| Compound | Symmetry | Case | Functional | Remark | Heat of solution at saturation [eV] | Change of volume [Å³ per solute atom] |
|---|---|---|---|---|---|---|
| TiCoSi | Pnma | dilute limit of Ga doping | r²SCAN | it replaces Si | 0.55 | 2.8 |
| L12-ordered Mn₃Ir | - | dilute limit of Sn doping | r²SCAN | it replaces Ir | 0.42 | 7.9 |